Within HSE06, S on O's site next to a vacancy of O in monoclinic HfO2 in P21/c (charge -1, spin 1/2, on the O site with 3 Hf at a mean 2.08 Å and the O site with 3 Hf at a mean 2.08 Å, about C1 symmetry, nucleus: Hf with 7 O at 2.07 to 2.26 Å, 3.09 Å from the atom with the most spin) (remark: this charge is never the stable one) is found to have a net spin on the atom (in its Voronoi cell) of 0.175 electrons, a net s spin on the atom (in its PAW sphere) of 0.001 electrons, a net p spin on the atom (in its PAW sphere) of 0.003 electrons and a net d spin on the atom (in its PAW sphere) of 0.141 electrons.
the formation of SiHI₂* and H* from SiH₂I₂* on the Co/Si-terminated CoSi(100) slab with Co preadsorbed at an areal density of 20.5 nm⁻² (1.17 nm² cell) was studied in harmonic transition-state theory on RPBE//rev-vdW-DF2 (remark: an adsorbed state may be short-lived; the saddle is mainly another motion than the bond's breaking; further bonds break past the saddle), where its log10 of the backward rate constant in s⁻¹ (300 °C, per site at unit coverages) equals -3.5.